Computed values

r²SCAN+rVV10 gives the band of the Si-H stretch of SiH bonded to three Si (4 modes per cell) beside the reacting site before the step GaCl3(g) → GaCl2* + Cl* (at two bonded surface atoms (bare Si and bare Si)) on otherwise hydrogen-terminated Si(110) surface (cell area 1.3 nm²) (remark: not checked against measurements) a per-cell infrared absorption intensity for light polarized normal to the surface of 38 km/mol.